Calculated properties

Compound	Space group	System	Method	Result
InAlSb2	P-4m2	-	PBE	lowest optical phonon at the zone centre (negative if imaginary) 51.84 cm⁻¹
NaSrLaTeO6	F-43m, cubic	-	SevenNet-0 (machine-learned potential)	lowest optical phonon at the zone centre (negative if imaginary) -225.3 cm⁻¹
hexagonal close-packed Lu	-	-	MACE-MPA-0 (machine-learned potential)	lowest optical phonon at the zone centre (negative if imaginary) 52.55 cm⁻¹
As2Se3	C2/m	on the lattice of As2Te3	rVV10	lowest optical phonon at the zone centre (negative if imaginary) -51.12 cm⁻¹
MgZnSe2	P3m1	-	PBEsol	lowest optical phonon at the zone centre (negative if imaginary) 50.05 cm⁻¹; mean electronic relative permittivity 5.978
SnCu3Hf4O12	Im-3, cubic	-	MACE-MPA-0 (machine-learned potential)	lowest optical phonon at the zone centre (negative if imaginary) -77.80 cm⁻¹
GaSc3N4	P-43m, cubic	-	PET-OMat-S (machine-learned potential)	lowest optical phonon at the zone centre (negative if imaginary) 201.5 cm⁻¹
hexagonal close-packed Li	-	-	r2SCAN	lowest optical phonon at the zone centre (negative if imaginary) 122.9 cm⁻¹